[hybrid DFT (HSE06)] YTa7O19 [P-6c2]: calculated E_gap = 4.84 eV
[hybrid DFT (HSE06)] KNaTiO3 [C2/c]: calculated E_gap = 5.47 eV